formula, case, functional, remark, result
am-SiO2 with a surface OH concentration of 4.1 per nm², "Br atom (in Br2Sn; bonded to Sn; one of 2 alike) of the adsorbed product of the step O-H* + O-SnBr3* → (O)2SnBr2* + HBr (earlier: SnBr4 binds at O-H and loses Br as HBr), adsorption density 0.69 nm⁻²", r²SCAN on r²SCAN+rVV10 geometries, "one small patch, and a learned potential made the glass; the surface is metastable, as it has a lower form; the product may have lower forms", "Bader charge of Br (ground state) -0.40 e; Bader charge of Br (with the core hole, counting its charge) 0.22 e; adsorbate's gain of Bader electrons with the core hole (which overstates the charge transfer) 0.22; range of the initial-state Br 3d5/2 shifts over the like atoms (highest less lowest) 0.30 eV"
a-HfO2 with F coverage of 6.7 nm⁻², "Cl atom (bonded to Al, and to Hf of the surface) of intact adsorbed AlMe2Cl, adsorption density 0.84 nm⁻²", r²SCAN on r²SCAN+rVV10 geometries, "one small patch, and a learned potential made the glass; the surface is metastable, as it has a lower form", "Bader charge of Cl (ground state) -0.78 e; Bader charge of Cl (with the core hole, counting its charge) -0.01 e; adsorbate's gain of Bader electrons with the core hole (which overstates the charge transfer) 0.15"
amorphous In2O3, "O atom (neighbours In at 2.07 Å (which has 6 O), In at 2.16 Å (6 O), In at 2.19 Å (6 O), In at 2.28 Å (7 O)), defect-free, quenched sample 6, 1 eV broadening, energy scale calibrated to ZnO's measured peak", r²SCAN with half a core hole, such values missed their lab check; a learned potential made the glass, onset of the O K-edge absorption (where the cross-section reaches 0.25 Mb) 531.96 eV; centroid of the O K-edge absorption (over 528 to 548 eV) 538.49 eV; peak energy of the O K-edge absorption (1st of 2 peaks) 533.9 eV; peak energy of the O K-edge absorption (2nd of 2 peaks) 539.3 eV
3C-SiC, "Rh dopant on a Si site (Rh(Si)), μ_tot(q = +1) = 0 μB, μ_tot(q = 0) = 1 μB", DD-r²SCAN, -, transition level above valence band (+1/0) 1.83 eV; transition level below conduction band (+1/0) 0.77 eV
α-Al2O3, "Pt dopant on an Al site (Pt(Al)), μ_tot(q = +1) = 0 μB, μ_tot(q = 0) = 1 μB", HSE06, such values missed their lab check, "relaxation energy (charge +1, from the geometry of charge 0) 1.60 eV; Huang Rhys factor (charge +1, from the geometry of charge 0) 22; effective phonon energy (charge +1, along the +1/0 configuration coordinate) 66 meV; relaxation energy (charge 0, from the geometry of charge +1) 1.67 eV; Huang Rhys factor (charge 0, from the geometry of charge +1) 25; effective phonon energy (charge 0, along the +1/0 configuration coordinate) 60 meV"
"sublimation Ga2(C4H11OSi)2(CH2SiMe3)4(s) → Ga2(C4H11OSi)2(CH2SiMe3)4(g) (C4H11OSi has SMILES C[Si](C)(C)C[O-], CH2SiMe3 has SMILES C[Si](C)(C)[CH2-])", "molecular solid, space group: P-1, formula units per primitive cell: 2", rev-vdW-DF2, "this method missed its lab check on differences between like compounds; probably too high, as the crystal has no thermal expansion or disorder", sublimation entropy at 298 K and 1 bar 303 J/(mol K)
reaction Ir(MeCp)(chd)* → Ir(cyclo[CH2CHCHCHCHCH])(MeCp)* + H* on Ir(211) precovered with 5.5 H per nm², "1.82 nm² cell, chd: 1,3-cyclohexadiene", RPBE//rev-vdW-DF2, -, energy of the transition state relative to the gas-phase reactant 0.20 eV
exchange reaction HfH3F(g) + SiH4(g) → HfH4(g) + SiH3F(g), -, CCSD(T)//ωB97X-D3(BJ), not checked against measurements, reaction enthalpy at 298 K 131.6 kJ/mol
c-Si, "pair made of a substitutional Au impurity and a substitutional Sn impurity (Au(Si)–Sn(Si)), charge 0, spin 1/2, about Cs symmetry, nucleus: Si with 4 Si at 2.35 to 2.37 Å, 2.36 Å from the atom with the most spin, mean of 2 alike", PBEsol on HSE06 geometries, -, net spin on the atom (in its Voronoi cell) 0.036 electrons
first-order saddle point on the gas-phase ligand-exchange pathway from SiH3N(CH3)2 + SnCl4 to SiH2ClN(CH3)2 + SnHCl3, reaction path with 2S+1 = 1, ωB97X-D3(BJ), -, Si-H distance (breaking bond) 1.71 Å; Si-H Mayer bond order (breaking bond) 0.41; Sn-Cl distance (breaking bond) 2.44 Å; Sn-Cl Mayer bond order (breaking bond) 0.65; Si-Cl distance (forming bond) 2.47 Å; Si-Cl Mayer bond order (forming bond) 0.50
a bilayer of MoSSe (Se-Mo-S from the bottom) on MoSSe (S-Mo-Se from the bottom) in AbA AbA stacking, "under a vertical pressure of 8 GPa, sites lettered from the bottom, anions in capitals", HSE06-D3(BJ) on r²SCAN+rVV10 geometries, "not checked against measurements; sensitive to the layer spacing, which this method didn't relax", energy (enthalpy) relative to AbA BcB stacking 402.68 meV per unit cell
fluorinated m-HfO2(-111) with 18.3 F/nm², "reaction Hf* + DME(g) → Hf(DME)* (DME = 1,2-dimethoxyethane) at a top Hf atom (originally bonded to 6 F; already out on the surface, 6.3 Å from its lattice site), surface: rebuilt, cell area: 1.31 nm²", rev-vdW-DF2//r²SCAN+rVV10, "not checked against measurements; includes a rearrangement of the surface; the surface has many rebuilt forms, and lower ones may exist; the surface is metastable, as it has a lower form", reaction energy of the ligand's uptake -2.09 eV
the gas-phase protolysis In(CH3)2(NH2) + NH3 → In(CH3)(NH2)2 + CH4, -, ωB97X-D3(BJ), -, In-N distance (new bond in the first product) 2.02 Å; In-N Mayer bond order (new bond in the first product) 1.04; Hirshfeld charge on the In in the first product 0.65 e; H-C distance (new bond in the second product) 1.10 Å; H-C Mayer bond order (new bond in the second product) 1.00
clean MgO(100), "surface Mg atom (bonded to 5 O, and to N of the adsorbate; 0.2 Å above the adsorbate-free surface's top heavy atom; one of 3 alike) beside intact adsorbed Sn(NMe2)4, adsorption density 0.71 nm⁻²", r²SCAN ΔSCF on r²SCAN+rVV10 geometries, "its lab check passed, but had no case like this; its calibration, in a metal, may not carry over", "core-level Mg 2p3/2 binding energy (from the vacuum level of the adsorbate-free surface, calibrated to one measured line) 53.50 eV"
Ga at the Σ11 (332)[1-10] STGB in bcc Mo, "Mo substitutional site, 3.8 Å off the boundary plane, 1 solute/0.93 nm²", r2SCAN, this method missed its lab check, segregation energy from a substitutional site in bulk Mo (negative if bound) 0.04 eV
"a-SiO2 (1 OH per 6 Si, Si36O75H6 supercell)", "reaction Si-O + HBr → Si-Br + H-O of one molecule with one Si-O bond, activated complex for one scissile bond (1.63 Å, chosen for a low TS), attacked Si center bound to 4 O, leaving-group O to 2 Si at 136° to the scissile bond", r²SCAN+rVV10, the glass is a bond-switching model, Bader charge of the attacked Si 3.20 e; Bader charge of the leaving O -1.55 e; Bader charge of the molecule's Br -0.60 e; Bader charge of the transferred H 0.59 e